crystal, symmetry, case, method, energy relative to the unstrained structure [meV per atom], ⟨σ_∥⟩ (tension positive) [GPa]
SiGe, Pmma, -0.5% biaxial strain in the (001) plane, LAK, 0.585, -0.840